Q: What does RPBE on rescaled r2SCAN geometries give for interstitial boron (Bᵢ) diffusion in RuO₂ (ruthenium dioxide) [P4₂/mnm] (remark: not checked against measurements; run without spin, though r2SCAN would give the crystal moments)?
A: The E_m along [001] (no ZPE) is 1.21 eV and the migration energy E_m along [001] including r2SCAN ZPE is 1.17 eV.